First-principles data

According to DFT (LDA), GaInAsSb (P3m1) has a unit cell dimension a of 4.264 Å and a cell length c of 7.028 Å.
According to DFT (LDA), ScTaO₄ (scandium orthotantalate) (C2/m) (remark: doubtful: it includes the strain energy of another functional's geometry) has an E_form of -3.53 eV atom⁻¹.